Computed values

When Hf6Ni8Be15 (Fm-3m) is calculated with r2SCAN, the net magnetic moment is 0.00 μB per atom.

We ran PBEsol on the (111) surface of Nb12InSn3 (Pmmm) and found that its work function is 3.96 eV.

When rhombohedral K2Si (R-3m) is calculated with r²SCAN+rVV10, the net magnetic moment is 0.00 μB per atom.

When the (111) facet of L12-ordered CoPt3 is calculated with r2SCAN (remark: on (111), O next to Co, H to Pt), the barrier to splitting adsorbed H2O in r2SCAN is 0.97 eV, the barrier to splitting gaseous H2O in r2SCAN is 0.43 eV and the transition-state energy for splitting H2O in r2SCAN is 0.425 eV.